DFT results

PBEsol ΔSCF on r2SCAN+rVV10 geometries gives an F atom (bonded to Hf of the surface) of reacted SiMe3F (split into C3H9Si (on O) and F (on Hf)) on clean monoclinic HfO₂(1̄11) surface (coverage 0.76 per nm²) (remark: its lab check passed, but had no case like this; other products may be lower) a F 1s binding energy (referenced to the vacuum level of the adsorbate-free surface, calibrated to one measured line) of 689.20 eV.